Simulation summary

Crystal  Symmetry  Method  Energy of mixing from HgSe and BeSe in the F-43m structure [meV/atom]
Be3HgSe4  No. 215  HSE06  95.35